We ran DFT-PBEsol on the band of the Si-O stretch of OH bonded to Si (mixed with the motion of the slab's own bonds; bend of OH bonded to Si; the higher in wavenumber of 2 such; 5 modes per cell) at the reacting site before the step Sn-O-H* + HfCl4 → Sn-O-HfCl3* + HCl (earlier: SnCl4 binds at O-H and loses Cl as HCl, then H2O replaces the grafted group's Cl with OH, releasing HCl (three times)) on alpha-cristobalite SiO$_{2}$ (101) surface carrying 4.9 × 10¹⁴ single silanols/cm² (cell area 1.6 nm²) and found that its average length of the stretching bonds is 1.627 Å.